DFT results

wurtzite AlN (P6_3mc), Cr_Al center, charge -1, spin 2, about C3v symmetry, nucleus: Al with 4 N at 1.85 to 1.91 Å, 3.08 Å from the atom with the most spin, mean of 3 alike
functional: PBEsol on HSE06 geometries
²⁷Al nuclear quadrupole coupling constant (NQCC): -1.82 MHz
Voronoi atomic spin population ρ: 0.006 electrons

dissociation step Zn(C2H5)2(ad) → Zn(C2H5)(ad) + C2H5(ad) on Rh(111) precovered with 5.0 × 10¹⁴ C2H5/cm², slab area 1.01 × 10⁻¹⁴ cm² per cell
functional: harmonic transition-state theory on rev-vdW-DF2
remark: this method missed its lab check on clean surfaces' barriers; an adsorbed state may be short-lived; only a state on top of the layer, and a chemisorbed one may have been missed; the saddle has no imaginary mode on a rigid slab; getting through the layer probably has a higher barrier; the saddle is mainly another motion than the bond's breaking; may be too fast, as any rise to the separated fragments isn't counted
lg(k_fwd/s⁻¹) at 200 °C: 9.8
lg(k_fwd/s⁻¹) at 300 °C: 10.0
lg(k_fwd/s⁻¹) at 400 °C: 10.2

antiparallel bilayer of CdI2-type ZnBr2 on SnSe2 with its upper layer shifted 5/12 of the cell's long diagonal from AbC CbA stacking, ABC notation read from the bottom, anion planes capitalized, common strained lattice, AbC AcB reached at 1/3
functional: r²SCAN+rVV10
remark: not checked against measurements
relative energy ΔE (reference: AbC AcB stacking): 7.53 meV per unit cell
vertical distance between the nearest atomic planes of adjacent layers: 3.325 Å
electrostatic potential of the top vacuum region relative to the bottom one: 92.8 mV

amorphous gallium zinc oxide with an atomic Ga:Zn ratio of 2:1, O atom (bonded to 2 Ga and 2 Zn; 3.85 Å from the defect) at an O vacancy holding two H (charge +2; as one H on metal and a hydroxyl; the missing O was bonded to 2 Ga and 1 Zn; nearest metals Ga at 1.7 Å, Zn at 2.0 Å, Ga at 2.5 Å, Zn at 2.9 Å and Ga at 3.1 Å)
functional: HSE06 on r²SCAN geometries
remark: such values missed their lab check; a learned potential made the glass; includes a lasting rearrangement of the glass
C_Q(¹⁷O): 2.89 MHz